[rev-vdW-DF2] *HCOOH → *HCOO + *H on Mo(110) predosed with iodine to 5.3 atoms nm⁻², in-plane cell area 1.12 nm² (remark: the layer rearranges into a higher form than its reference, and a lower one may exist): breaking O-H bond distance at the TS = 1.27 Å, ν‡ (magnitude of the imaginary frequency, fixed slab) = 1177 cm^-1, Bader charge on the adsorbate in the transition state (net) = -0.49 e, E_ZPE(TS) − E_ZPE(IS) = -0.16 eV
[RPBE at r2SCAN's lattice] 4H-SiC, C-Mg pair (C_Si–Mg_Si), 4H polytype, charge -2, C1 symmetry, local vibrational mode: the 3rd highest of 4, mostly of atoms other than the defect's C, in a phonon gap (remark: its lab check passed, but had no case like this): harmonic vibrational frequency = 659 cm^-1
[r2SCAN+rVV10] 6-layer WSe2 stacked AbA CaC AbA CaC AbA BcB from the bottom up, stacking listed bottom to top, anions in uppercase: lattice parameter fixed to that of the isolated monolayer = 3.303 Å, potential step ΔV (upper minus lower vacuum) = -49.2 mV, P_2D (out of plane, positive upward) = -0.436 pC/m
[r2SCAN+rVV10 on rescaled rev-vdW-DF2 geometries] δ-Ni2Si(100), Ni termination, with C in a subsurface interstitial site, cell axes with b < a < c, 1.9 C/nm², most stable site 2.15–4.3 Å below the surface (remark: the same calculation in rev-vdW-DF2 missed its lab check on pure metals; the clean slab may be magnetic): absorption energy E_abs (C from gaseous CH4 minus 2 H2, negative values exothermic) = 4.08 eV
[rev-vdW-DF2] the reaction Co(CO)3(NO)* → Co(CO)2(NO)* + CO* on Si-terminated CoSi2(111) precovered with 3.6 CO per nm², 1.12 nm² cell (remark: this method missed its lab check on clean surfaces' barriers): activation energy from the adsorbed reactant = 0.49 eV
[DD-r2SCAN] HfSiO4 [I41/amd], Al on Si's site next to a vacancy of O, in its lowest form at each charge (remark: the pair may not be bound; not checked against measurements): charge-state transition level (0/1-) referenced to the VBM = 5.02 eV, pressure derivative of the (0/-1) level position above the valence-band maximum = -4 meV/GPa, pressure dependence of the (0/-1) level depth below E_C, d(E_C − E_T)/dP = 28 meV/GPa
[binary-encounter-Bethe (BEB) theory on Hartree-Fock orbitals with an ωB97M-V threshold] gaseous AsH(NEt2)2, name: bis(diethylamino)arsine (remark: not checked against measurements): total electron impact ionisation cross-section at 50 eV = 27.9 Å², total electron impact ionisation cross-section at 70 eV = 29.6 Å², total electron impact ionisation cross-section at 100 eV = 28.8 Å², total electron impact ionisation cross-section at 200 eV = 22.8 Å², total electron impact ionisation cross-section at 500 eV = 13.3 Å², total electron impact ionisation cross-section at 1000 eV = 8.04 Å²
[RPBE] V diffusion along the Σ7 (21-30)[0001] symmetric tilt grain boundary in hcp Ru (remark: the same calculation in r2SCAN missed its lab check): migration energy of the substitutional vanadium–ruthenium vacancy complex along [0001] = 1.33 eV, migration energy of the substitutional vanadium–ruthenium vacancy complex along [4-510] = 2.14 eV, V interstitial(cy) migration barrier along [0001] = 0.90 eV
[PBEsol on rescaled r2SCAN geometries] W2C [P-31m, trigonal], V_W–F complex, F with 3 W and 1 C neighbors (remark: not checked against measurements): interstitial F–vacancy binding energy without zero-point correction (positive = attractive) = 2.09 eV, vacancy trap binding energy for the fluorine interstitial (attraction positive, r2SCAN ZPVE included) = 2.07 eV
[PBE0-D3(BJ)//ωB97X-D3(BJ)] reactant complex of the gas-phase abstraction Ru(cymene)(chd) + CH3 → Ru(cyclo[CH2CHCHCHCHCH])(cymene) + CH4, doublet; chd: 1,3-cyclohexadiene, cymene: p-cymene (remark: not checked against measurements): H(298 K) − ΣH(free reactants, 298 K) = -5.6 kJ mol⁻¹
[RPBE//r2SCAN+rVV10] amorphous SiO2 with 4.1 OH per nm², etch step (*O)2Si(OH)2 + HF(g) + H2O(g) → (*O)SiF(OH)2 + *OH + H2O(g) (HF breaking the Si-O back bond, with H2O as the proton's relay), at a site where one Si atom starts bonded to O at 1.60, O at 1.63, O at 1.64, O at 1.64 Å, 1.45 nm² cell (remark: not checked against measurements; a better way to the gas may need less; one patch of a glass that a learned potential made; one site of one small amorphous model; the surface is metastable, as it has a lower form): energy of the desorbed gaseous product relative to its adsorbed state = 0.25 eV
[HSE06 ΔSCF on r2SCAN+rVV10 geometries] bare Cu2O (111) substrate, C atom (in C2H6Ga; bonded to 3 H and Ga; one of 2 alike) of reacted GaMe3 (split into C2H6Ga (on O) and CH3O (with O from the slab, with no bond to the surface)), θ = 0.81 nm⁻² (remark: not checked against measurements; another termination may be more stable; the surface is metastable, as it has a lower form; includes a rearrangement of the slab; other products may be lower): C 1s binding energy shift with respect to C bound to 3 H and one Ga in gaseous trimethylgallium = -0.85 eV
[rev-vdW-DF2 with HSE06 band edges] rhombohedral AlLaO3 [R-3c, rhombohedral], Ce substitutional on Al, atoms exchanged with reservoirs of the pure elements (remark: not converged with the cell's size; not checked against measurements): formation energy (E_F = E_g/2) = 2.89 eV, equilibrium charge state for a mid-gap Fermi level = 1 e
[DD-r2SCAN + one-dimensional multiphonon theory with HSE06 coupling] β-Si3N4 [P63/m], vacancy of N next to interstitial H, on the N site with 3 Si neighbours at a mean 1.74 Å, net spin 0 μB at charge 0 and 1 μB at charge -1, in a metastable form at charge 0 (remark: one charge is never the lowest (negative U); one vibration describes it poorly; from an extrapolated curve; depends on where the coupling is taken; such values missed their lab check badly, and real capture can be far faster): σ_n (direct multiphonon, 300 K, q = 0) = 1.5e-17 cm²
[r2SCAN with half a core hole] amorphous InZnO_x (In/Zn = 5/1), O atom (neighbours Zn at 1.98 Å (which has 4 O), In at 2.13 Å (4 O), In at 2.14 Å (6 O), In at 2.23 Å (6 O)), quenched structure 4, no defects, broadening of 1 eV, energy axis shifted so the ZnO peak matches experiment (remark: not checked against measurements; a learned potential made the glass): cross-section at the top of the only O K-edge NEXAFS peak = 1.23 Mb
[GGA-PBEsol] otherwise H-covered Si(110), band of the symmetric B-H stretch of BH2 bonded to two Ge (one mode per cell) at the reacting site after the step B2H6(g) → BH3* + BH3(g) (at two bonded surface atoms (bare Ge and bare Ge)), 1.3 nm² cell (remark: not checked against measurements; the product may have lower forms): IR intensity per cell with the field normal to the surface = 12 km/mol